GdCo<sub>4</sub>B<sub>4</sub> (P4<sub>2</sub>/nmc) by DFT (PBEsol) -> average linear CTE at 300 K from full quasi-harmonic PBEsol calculations 6.5 10⁻⁶/K, proportion of the positive thermal expansion contribution cancelled by negative-Grüneisen phonons at 300 K in PBEsol 4 %
alpha-ZnCl<sub>2</sub>, spin-restricted by r2SCAN meta-GGA -> theoretical electronic band gap 4.73 eV
Sn2SeBr2 (C2/m) by r²SCAN+rVV10 -> density 5.11 g cm⁻³, energy relative to the most stable decomposition products 41 meV/atom, crystal binding energy relative to isolated atoms 3.17 eV per atom
Ta<sub>2</sub>FeH<sub>2</sub> (I4/mmm) by r2SCAN meta-GGA -> theoretical electronic band gap 0.00 eV
MgRh<sub>2</sub>In (Fm-3m) by r2SCAN meta-GGA -> cell volume per atom 15.6 Å³ per atom
Mo<sub>2</sub>Sb<sub>3</sub>O<sub>9</sub>(BO<sub>3</sub>) (P1), gap: G0W0, wavelength: 589, thickness: 500 by G₀W₀@r²SCAN -> theoretical G0W0 band gap used for the scissor correction of the spectrum 4.01 eV
CsPSe<sub>2</sub> (C2/m) by HSE06 hybrid DFT -> cell volume per atom 42.0 Å³ per atom
Rb<sub>2</sub>SiO<sub>3</sub> (Cmcm) by r2SCAN meta-GGA -> net magnetization 0.00 μ_B/atom
Rb<sub>4</sub>ZrTe<sub>3</sub>Se (Pnma), gap: HSE06, wavelength: 589, thickness: 500 by an independent-particle absorption spectrum (r²SCAN, shifted to HSE06's gap) -> theoretical blueshift of the optical absorption onset from the electronic band gap 0.02 eV, n at 589 nm 2.22, refractive-index anisotropy at 589 nm 0.080
RbInBr<sub>2</sub>F<sub>2</sub> (P4/mmm) by r2SCAN meta-GGA -> cell volume per atom 26.4 Å³ per atom
NaSbSe<sub>2</sub> (Pm) by r2SCAN meta-GGA -> ΔE<sub>f</sub> -0.74 eV per atom
galena (PbS) by HSE06 hybrid DFT -> theoretical smallest direct gap 0.80 eV, theoretical SOC-corrected band gap 0.30 eV; vs expt.: smallest direct gap 0.41 eV (rocksalt, 300 K, direct), band gap 0.41 eV (direct)